harmonic transition-state theory on RPBE//rev-vdW-DF2 predicts that CH2CHC* → CHCHC* + H* on Ir(111) has a decadic logarithm of the forward rate coefficient in s⁻¹ at 200 °C of 5.8, a decadic logarithm of the forward rate coefficient in s⁻¹ at 300 °C of 7.1, a decadic logarithm of the forward rate coefficient in s⁻¹ at 400 °C of 8.0 and a log10 of the reverse rate coefficient in s⁻¹ per surface site at 300 °C, for unit coverages of the reacting species of 7.6.
harmonic transition-state theory on optB88-vdW//rev-vdW-DF2 predicts that the reaction Ta(NH)I4* → Ta(HI)NI3* on N-terminated ε-TaN(10-11) (remark: the same calculation in rev-vdW-DF2 missed its lab check on barriers; probably too high; only an estimate, as no saddle converged) has a decadic logarithm of the forward rate coefficient in s⁻¹ at 200 °C of -8.4, a decadic logarithm of the forward rate coefficient in s⁻¹ at 300 °C of -4.5 and a decadic logarithm of the forward rate coefficient in s⁻¹ at 400 °C of -1.6.
harmonic transition-state theory on RPBE//rev-vdW-DF2 predicts that the reaction N2O* → N2* + O* on Ru(0001) has a decadic logarithm of the forward rate coefficient in s⁻¹ at 200 °C of 11.7, a decadic logarithm of the forward rate coefficient in s⁻¹ at 300 °C of 11.9, a decadic logarithm of the forward rate coefficient in s⁻¹ at 400 °C of 12.0, a log10 of the reverse rate coefficient in s⁻¹ per surface site at 300 °C, for unit coverages of the reacting species of -15.5 and a base-10 logarithm of the reactive sticking coefficient at 300 °C of -3.0.
harmonic transition-state theory on optB88-vdW//rev-vdW-DF2 gives the reaction Mo(N(CH3)2)4(NH)* → Mo(N(CH3)2)4* + NH* on Mo/N-terminated β-Mo2N(001) (remark: the same calculation in rev-vdW-DF2 missed its lab check on barriers) a decadic logarithm of the forward rate coefficient in s⁻¹ at 200 °C of 0.8, a decadic logarithm of the forward rate coefficient in s⁻¹ at 300 °C of 3.0, a decadic logarithm of the forward rate coefficient in s⁻¹ at 400 °C of 4.5 and a log10 of the reverse rate coefficient in s⁻¹ per surface site at 300 °C, for unit coverages of the reacting species of 4.6.
harmonic transition-state theory on RPBE//rev-vdW-DF2 gives the reaction CH3NH* → CH2NH* + H* on Si-terminated hexagonal MoSi2(10-11) a decadic logarithm of the forward rate coefficient in s⁻¹ at 200 °C of -2.4, a decadic logarithm of the forward rate coefficient in s⁻¹ at 300 °C of 0.2, a decadic logarithm of the forward rate coefficient in s⁻¹ at 400 °C of 2.1 and a log10 of the reverse rate coefficient in s⁻¹ per surface site at 300 °C, for unit coverages of the reacting species of 2.4.
harmonic transition-state theory on RPBE//rev-vdW-DF2 gives the reaction H2O* → OH* + H* on Mo(110) precovered with 6.2 Br per nm² (1.12 nm² cell) a decadic logarithm of the forward rate coefficient in s⁻¹ at 200 °C of 6.8, a decadic logarithm of the forward rate coefficient in s⁻¹ at 300 °C of 7.8, a decadic logarithm of the forward rate coefficient in s⁻¹ at 400 °C of 8.5 and a log10 of the reverse rate coefficient in s⁻¹ per surface site at 300 °C, for unit coverages of the reacting species of -0.4.
harmonic transition-state theory on RPBE//rev-vdW-DF2 predicts that the transfer of one oxygen atom from adsorbed RhO(acac) to the Rh(111) surface to leave adsorbed Rh(acac) (acac: acetylacetonate) has a decadic logarithm of the forward rate coefficient in s⁻¹ at 200 °C of 8.2, a decadic logarithm of the forward rate coefficient in s⁻¹ at 300 °C of 9.1, a decadic logarithm of the forward rate coefficient in s⁻¹ at 400 °C of 9.7 and a log10 of the reverse rate coefficient in s⁻¹ per surface site at 300 °C, for unit coverages of the reacting species of 10.2.
harmonic transition-state theory on optB88-vdW//rev-vdW-DF2 predicts that the reaction TiBr4* + AlCl2* → AlBrCl2* + TiBr3* on the Al-terminated Al3Ti(110) surface (remark: the same calculation in rev-vdW-DF2 missed its lab check on barriers; the program warned about an electronic state) has a log10 of the forward rate coefficient in s⁻¹ per surface site at 200 °C, for unit coverages of the reactants of 9.8, a log10 of the forward rate coefficient in s⁻¹ per surface site at 300 °C, for unit coverages of the reactants of 10.2, a log10 of the forward rate coefficient in s⁻¹ per surface site at 400 °C, for unit coverages of the reactants of 10.5 and a log10 of the reverse rate coefficient in s⁻¹ per surface site at 300 °C, for unit coverages of the reacting species of 10.3.
harmonic transition-state theory on optB88-vdW//rev-vdW-DF2 predicts that the decomposition step of surface-bound cyclic CH2CHCHCHCHCHCHCH to cyclic CHCHCHCHCHCHCHCH plus adsorbed H on Cu(111) (remark: the same calculation in rev-vdW-DF2 missed its lab check on barriers) has a decadic logarithm of the forward rate coefficient in s⁻¹ at 200 °C of 6.5, a decadic logarithm of the forward rate coefficient in s⁻¹ at 300 °C of 7.8, a decadic logarithm of the forward rate coefficient in s⁻¹ at 400 °C of 8.7 and a log10 of the reverse rate coefficient in s⁻¹ per surface site at 300 °C, for unit coverages of the reacting species of 6.1.
harmonic transition-state theory on r2SCAN+rVV10//rev-vdW-DF2 gives the decomposition of chemisorbed or physisorbed CH3NHCHCH2 to surface-bound CH3NHCCH2 and H on Co/Si-terminated CoSi(100) (remark: the same calculation in rev-vdW-DF2 missed its lab check on barriers; the slab's lower magnetic state isn't used) a decadic logarithm of the forward rate coefficient in s⁻¹ at 200 °C of 6.0, a decadic logarithm of the forward rate coefficient in s⁻¹ at 300 °C of 7.4, a decadic logarithm of the forward rate coefficient in s⁻¹ at 400 °C of 8.4, a log10 of the reverse rate coefficient in s⁻¹ per surface site at 300 °C, for unit coverages of the reacting species of 10.0 and a base-10 logarithm of the reactive sticking coefficient at 300 °C of 0.0.
harmonic transition-state theory on r2SCAN+rVV10//rev-vdW-DF2 predicts that the reaction Co(tmeda)Cl2* → CoCl2* + tmeda* on Si-terminated CoSi2(111) (tmeda: tetramethylethylenediamine) (remark: the same calculation in rev-vdW-DF2 missed its lab check on barriers; the barrier may be far too high, as the path may not begin at the reactant's lowest pose; only an estimate, as no saddle converged) has a decadic logarithm of the forward rate coefficient in s⁻¹ at 200 °C of 9.1, a decadic logarithm of the forward rate coefficient in s⁻¹ at 300 °C of 9.4, a decadic logarithm of the forward rate coefficient in s⁻¹ at 400 °C of 9.7, a log10 of the reverse rate coefficient in s⁻¹ per surface site at 300 °C, for unit coverages of the reacting species of 6.3 and a base-10 logarithm of the reactive sticking coefficient at 300 °C of 0.0.
harmonic transition-state theory on r2SCAN+rVV10//rev-vdW-DF2 predicts that the SiCl2CH3* → CH3* + SiCl2* step on the Si-terminated ZrSi2(021) slab (bulk axes ordered c < a < b) (remark: the same calculation in rev-vdW-DF2 missed its lab check on barriers) has a decadic logarithm of the forward rate coefficient in s⁻¹ at 200 °C of -5.3, a decadic logarithm of the forward rate coefficient in s⁻¹ at 300 °C of -2.2, a decadic logarithm of the forward rate coefficient in s⁻¹ at 400 °C of -0.1 and a log10 of the reverse rate coefficient in s⁻¹ per surface site at 300 °C, for unit coverages of the reacting species of -5.2.
harmonic transition-state theory on r2SCAN+rVV10//rev-vdW-DF2 gives SiN(CH3)2* → N(CH3)2* + Si* on W(110) (remark: the same calculation in rev-vdW-DF2 missed its lab check on barriers) a decadic logarithm of the forward rate coefficient in s⁻¹ at 200 °C of 6.3, a decadic logarithm of the forward rate coefficient in s⁻¹ at 300 °C of 7.3, a decadic logarithm of the forward rate coefficient in s⁻¹ at 400 °C of 8.0 and a log10 of the reverse rate coefficient in s⁻¹ per surface site at 300 °C, for unit coverages of the reacting species of 4.9.
harmonic transition-state theory on rev-vdW-DF2 predicts that SiCl2(ads) → SiCl(ads) + Cl(ads) on Si-terminated RhSi(011) (MnP type, axes b < a < c) (remark: this method missed its lab check on barriers) has a decadic logarithm of the forward rate coefficient in s⁻¹ at 200 °C of 9.8, a decadic logarithm of the forward rate coefficient in s⁻¹ at 300 °C of 10.4, a decadic logarithm of the forward rate coefficient in s⁻¹ at 400 °C of 10.7, a log10 of the reverse rate coefficient in s⁻¹ per surface site at 300 °C, for unit coverages of the reacting species of 9.6 and a base-10 logarithm of the reactive sticking coefficient at 300 °C of 0.0.
harmonic transition-state theory on optB88-vdW//rev-vdW-DF2 gives CHCHCHCHCCH(ads) → CHCHCHCCH(ads) + CH(ads) on Al-terminated theta-CuAl2(001) (remark: the same calculation in rev-vdW-DF2 missed its lab check on barriers; the surface itself rearranges) a decadic logarithm of the forward rate coefficient in s⁻¹ at 200 °C of 1.6, a decadic logarithm of the forward rate coefficient in s⁻¹ at 300 °C of 3.7, a decadic logarithm of the forward rate coefficient in s⁻¹ at 400 °C of 5.2 and a log10 of the reverse rate coefficient in s⁻¹ per surface site at 300 °C, for unit coverages of the reacting species of 2.3.
harmonic transition-state theory on r2SCAN+rVV10//rev-vdW-DF2 gives SiH2I* → SiHI* + H* on the Ni/Si-terminated NiSi(010) surface (lattice parameters b < a < c) (remark: the same calculation in rev-vdW-DF2 missed its lab check on barriers; the barrier may be too low, as DFT didn't follow the whole path) a decadic logarithm of the forward rate coefficient in s⁻¹ at 200 °C of 10.4, a decadic logarithm of the forward rate coefficient in s⁻¹ at 300 °C of 10.8, a decadic logarithm of the forward rate coefficient in s⁻¹ at 400 °C of 11.1 and a log10 of the reverse rate coefficient in s⁻¹ per surface site at 300 °C, for unit coverages of the reacting species of 3.5.
harmonic transition-state theory on optB88-vdW//rev-vdW-DF2 gives the reaction Al(C2H5)2* + TaCl5* → Al(C2H5)2Cl* + TaCl4* on the Al-terminated Al3Ta(110) surface (remark: the same calculation in rev-vdW-DF2 missed its lab check on barriers) a log10 of the forward rate coefficient in s⁻¹ per surface site at 200 °C, for unit coverages of the reactants of 11.1, a log10 of the forward rate coefficient in s⁻¹ per surface site at 300 °C, for unit coverages of the reactants of 11.1 and a log10 of the forward rate coefficient in s⁻¹ per surface site at 400 °C, for unit coverages of the reactants of 11.1.
harmonic transition-state theory on r2SCAN+rVV10//rev-vdW-DF2 gives the reaction Al(N(CH3)2)3* → Al(N(CH3)2)2* + N(CH3)2* on Al-terminated RuAl(100) (remark: the same calculation in rev-vdW-DF2 missed its lab check on barriers) a decadic logarithm of the forward rate coefficient in s⁻¹ at 200 °C of 3.7, a decadic logarithm of the forward rate coefficient in s⁻¹ at 300 °C of 5.4, a decadic logarithm of the forward rate coefficient in s⁻¹ at 400 °C of 6.6, a log10 of the reverse rate coefficient in s⁻¹ per surface site at 300 °C, for unit coverages of the reacting species of 9.7 and a base-10 logarithm of the reactive sticking coefficient at 300 °C of 0.0.
harmonic transition-state theory on RPBE//rev-vdW-DF2 gives the reaction CH3N(C)CH2C* + O* → CH3N(C)CHC* + OH* on Ni(111) a log10 of the forward rate coefficient in s⁻¹ per surface site at 200 °C, for unit coverages of the reactants of 1.2, a log10 of the forward rate coefficient in s⁻¹ per surface site at 300 °C, for unit coverages of the reactants of 3.2, a log10 of the forward rate coefficient in s⁻¹ per surface site at 400 °C, for unit coverages of the reactants of 4.7 and a log10 of the reverse rate coefficient in s⁻¹ per surface site at 300 °C, for unit coverages of the reacting species of 4.7.
harmonic transition-state theory on optB88-vdW//rev-vdW-DF2 gives dissociation of adsorbed SiF2I2 into SiF2I* and I* on Si-terminated Mo3Si(110) (remark: the same calculation in rev-vdW-DF2 missed its lab check on barriers; the barrier may be too low, as DFT didn't follow the whole path) a decadic logarithm of the forward rate coefficient in s⁻¹ at 200 °C of 12.2, a decadic logarithm of the forward rate coefficient in s⁻¹ at 300 °C of 12.2, a decadic logarithm of the forward rate coefficient in s⁻¹ at 400 °C of 12.2, a log10 of the reverse rate coefficient in s⁻¹ per surface site at 300 °C, for unit coverages of the reacting species of 6.3 and a base-10 logarithm of the reactive sticking coefficient at 300 °C of 0.0.
harmonic transition-state theory on r2SCAN+rVV10//rev-vdW-DF2 gives the reaction Hf(NH2)* → Hf(NH)* + H* on Hf/N-terminated HfN(100) (remark: the same calculation in rev-vdW-DF2 missed its lab check on barriers; the program warned about an electronic state; the barrier may be too low, as DFT didn't follow the whole path) a decadic logarithm of the forward rate coefficient in s⁻¹ at 200 °C of 6.0, a decadic logarithm of the forward rate coefficient in s⁻¹ at 300 °C of 7.2, a decadic logarithm of the forward rate coefficient in s⁻¹ at 400 °C of 8.1 and a log10 of the reverse rate coefficient in s⁻¹ per surface site at 300 °C, for unit coverages of the reacting species of 0.4.
harmonic transition-state theory on r2SCAN+rVV10//rev-vdW-DF2 predicts that HI* + O* → OH* + I* on RhAl (110), mixed Al–Rh terminated surface (remark: the same calculation in rev-vdW-DF2 missed its lab check on barriers) has a log10 of the forward rate coefficient in s⁻¹ per surface site at 200 °C, for unit coverages of the reactants of 13.0, a log10 of the forward rate coefficient in s⁻¹ per surface site at 300 °C, for unit coverages of the reactants of 13.0, a log10 of the forward rate coefficient in s⁻¹ per surface site at 400 °C, for unit coverages of the reactants of 13.0 and a log10 of the reverse rate coefficient in s⁻¹ per surface site at 300 °C, for unit coverages of the reacting species of 0.3.
harmonic transition-state theory on RPBE//rev-vdW-DF2 gives the reaction CH3OH* → CH3* + OH* on Si-terminated NbSi2(10-12) (remark: a structure isn't fully relaxed; a lower path, on which other bonds change too, may exist) a decadic logarithm of the forward rate coefficient in s⁻¹ at 200 °C of 4.8, a decadic logarithm of the forward rate coefficient in s⁻¹ at 300 °C of 6.4, a decadic logarithm of the forward rate coefficient in s⁻¹ at 400 °C of 7.5, a log10 of the reverse rate coefficient in s⁻¹ per surface site at 300 °C, for unit coverages of the reacting species of -8.3 and a base-10 logarithm of the reactive sticking coefficient at 300 °C of -9.7.